DFT results

columbite-type CaNb$_2$O$_6$ (at the r2SCAN geometry) was studied in HSE06, where its calculated bandgap energy equals 5.34 eV.
Within DD-r2SCANH with spin-orbit coupling, Cu2CdSiS4 (space group Pmn21) (on the r2SCAN structure) is found to have a calculated bandgap energy of 2.51 eV. Experimentally, it has a band gap of 2.45 eV (wurtz-stannite, 300 K, indirect).